Simulation summary

compound & symmetry & case & theory & remark & result \\
\hline
NaP & P2$_{1}$2$_{1}$2$_{1}$ & - & DFT (r2SCAN) & - & isochoric specific heat at 298 K 0.846 J/(g K) \\
Cs3ZnCl5 & I4/mcm & electrons & HSE06+SOC & - & highest power factor over relaxation time (300 K) 2.7 ×10¹⁰ W/(m K² s); highest power factor over relaxation time (600 K) 7.2 ×10¹⁰ W/(m K² s); highest power factor over relaxation time (900 K) 13 ×10¹⁰ W/(m K² s) \\
Sc$_{2}$P$_{3}$N$_{7}$ & P$\bar{4}$2$_{1}$m & for T = 600 K & DFT (r2SCAN) & - & frequency below which heat is carried in 100 nm grains (50%) 118 cm-1; frequency below which heat is carried in 100 nm grains (90%) 539 cm-1 \\
Li2Nb4O11 & C2/c & - & hybrid DFT (HSE06) & - & electronic permittivity 4.98; refractive index 2.23; birefringence 0.089; reflectance below the gap 0.145; electronic polarisability 27.9 Å³ per formula unit \\
AlCo$_{4}$Fe$_{3}$ & P4/mmm & - & DFT (r2SCAN) & - & vibrational free energy (50 K) 46 meV/atom; vibrational free energy (100 K) 44 meV/atom; vibrational free energy (200 K) 34 meV/atom; vibrational free energy (298 K) 15 meV/atom; vibrational free energy (600 K) -86 meV/atom; vibrational free energy (1000 K) -278 meV/atom \\
Nb$_{3}$TeI$_{7}$ & P3m1 & - & r²SCAN+rVV10 and r²SCAN & - & mean longitudinal polar phonon 17 meV \\
B$_{2}$CS & I$\bar{4}$2d & - & DFT (r2SCAN) & - & energy of formation -0.23 eV per atom \\
AgK$_{2}$P & Cmcm & n-type conduction & HSE06+SOC & - & highest power factor over relaxation time (with a coefficient of at least 100 microvolt per K, 300 K) 3.6 ×10¹⁰ W/(m K² s); highest power factor over relaxation time (with a coefficient of at least 100 microvolt per K, 600 K) 11 ×10¹⁰ W/(m K² s); highest power factor over relaxation time (with a coefficient of at least 100 microvolt per K, 900 K) 26 ×10¹⁰ W/(m K² s) \\
Mo$_{3}$Te$_{2}$S$_{4}$ & P3m1 & - & HSE06+SOC & - & undoped Seebeck coefficient (a, 300 K) 4 μV/K; undoped Seebeck coefficient (a, 600 K) -2 μV/K; undoped Seebeck coefficient (a, 900 K) -10 μV/K \\
SmCsS$_{2}$ & R$\bar{3}$m & hole-type charge carriers & r²SCAN+SOC & - & highest power factor over relaxation time (with a coefficient of at least 100 microvolt per K, 300 K) 7.9 ×10¹⁰ W/(m K² s) \\
Cs2MnS2 & Ibam & - & r²SCAN+rVV10 and HSE06 & - & highest polar longitudinal frequency 311 cm-1 \\
Ba$_{3}$Se$_{2}$S & Immm & - & r²SCAN+rVV10 & - & vibrational free energy (50 K) 19 meV/atom; vibrational free energy (100 K) 13 meV/atom; vibrational free energy (200 K) -15 meV/atom; vibrational free energy (298 K) -54 meV/atom; vibrational free energy (600 K) -219 meV/atom; vibrational free energy (1000 K) -498 meV/atom \\
WCrGaO$_{6}$ & P4$_{2}$nm & for T = 300 K & r²SCAN+U & - & cubic forces at classical thermal displacements percent of harmonic 14; four phonon percent of heat carrying phonons scattering 4; tunnelling percent of conductivity 5 \\
SnCoO$_{3}$ & R3c & - & r²SCAN+U & - & rms displacement at 298 K (Co, c) 0.077 Å; rms displacement at 298 K (Co, perpendicular to c) 0.065 Å; rms displacement at 298 K (Sn, c) 0.057 Å; rms displacement at 298 K (Sn, perpendicular to c) 0.054 Å; rms displacement at 298 K (O, c) 0.079 Å; rms displacement at 298 K (O, perpendicular to c) 0.070 Å \\
NaCa2IO6 & P21/c & - & DFT (r2SCAN) & - & strongest Raman line 716 cm-1; strongest Raman line percent of area 62; strongest Raman line efficiency 270 ×10⁻⁹ per cm per sr; total Raman efficiency 440 ×10⁻⁹ per cm per sr; mean electronic permittivity 3.16 \\
SmBa$_{2}$SbO$_{6}$ & Fm$\bar{3}$m & n-type conduction & r²SCAN+SOC & - & Seebeck coefficient at 600 K (doping 1e+18 per cm³) -518 μV/K; Seebeck coefficient at 600 K (doping 1e+19 per cm³) -328 μV/K; Seebeck coefficient at 600 K (doping 1e+20 per cm³) -181 μV/K; Seebeck coefficient at 600 K (doping 1e+21 per cm³) -82 μV/K \\
2H-WTe$_{2}$ & - & for T = 300 K & r²SCAN+rVV10 & - & frequency below which heat is carried (50%) 49 cm-1; frequency below which heat is carried (90%) 85 cm-1 \\
Ba5Cr3O12F & P63 & - & hybrid DFT (HSE06) & - & electronic permittivity 3.26; refractive index 1.81; birefringence 0.022; reflectance below the gap 0.082; electronic polarisability 37.8 Å³ per formula unit \\
CdGeN2 & I-42d & electrons & r²SCAN+SOC & - & highest power factor over relaxation time (300 K) 1.5 ×10¹⁰ W/(m K² s); highest power factor over relaxation time (600 K) 4.1 ×10¹⁰ W/(m K² s); highest power factor over relaxation time (900 K) 7.5 ×10¹⁰ W/(m K² s) \\
Mg$_{2}$SmH$_{7}$ & P4$_{1}$2$_{1}$2 & - & DFT (r2SCAN) & - & electronic permittivity 5.77; ionic permittivity 15.1; refractive index 2.40; birefringence 0.033; reflectance below the gap 0.170; electronic polarisability 13.2 Å³ per formula unit \\
Sn$_{6}$SiO$_{8}$ & F$\bar{4}$3m & hole-type charge carriers & r²SCAN+SOC & - & Seebeck coefficient at 900 K (doping 1e+18 per cm³) 776 μV/K; Seebeck coefficient at 900 K (doping 1e+19 per cm³) 578 μV/K; Seebeck coefficient at 900 K (doping 1e+20 per cm³) 379 μV/K; Seebeck coefficient at 900 K (doping 1e+21 per cm³) 178 μV/K \\
ZnCuF$_{6}$ & R$\bar{3}$ & - & DFT (r2SCAN) & - & mean phonon frequency (Cu) 313 cm-1; mean phonon frequency (Zn) 210 cm-1; mean phonon frequency (F) 282 cm-1 \\
BaP$_{3}$ & C2/m & - & r²SCAN+SOC & The undoped crystal's own electrons and holes change the coefficient by 10 μV/K or more up to 10¹⁸ per cm³ at 600 K and up to 10¹⁹ at 900 K, and the second set's often at heavier doping and lower temperature too. Those values, of which some even have their sign reversed, hang on the gap, and on giving electrons and holes the same relaxation time. r2SCAN usually makes a gap too narrow. HSE06 gives these bands a gap of 1.16 eV & undoped conductivity over relaxation time (600 K) 0.0049 ×10¹⁸ per Ω m s; undoped conductivity over relaxation time (900 K) 0.11 ×10¹⁸ per Ω m s \\
Cu$_{2}$GdO$_{4}$ & C2/c & for T = 300 K & DFT (r2SCAN) & - & lattice thermal conductivity (a) 14 W/(m K); lattice thermal conductivity (b) 15 W/(m K); lattice thermal conductivity (c) 14 W/(m K) \\